DFT results

Within r²SCAN, the (001) surface of BaBiO(BO3) (Pnma) (ending in Ba over 2 O, from the bulk band edges) is found to have an ionization energy of 4.95 eV.